[r²SCAN+rVV10] bare Ru(0001), surface Ru atom (bonded to H and 9 Ru, and to C and Si of the adsorbate; 0.1 Å above the adsorbate-free surface's top heavy atom) beside reacted SiMe3(OEt) (split into C4H11OSi (on Ru) and CH3 (on Ru)), coverage 0.99 per nm² (remark: other products may be lower): ruthenium–hydrogen bond length = 2.02 Å, minimum bond distance r_min(Ru–Ru) = 2.61 Å, maximum Ru–Ru bond length = 2.74 Å, surface–adsorbate Ru–C bond length = 2.59 Å, surface–adsorbate Ru–Si bond length = 2.89 Å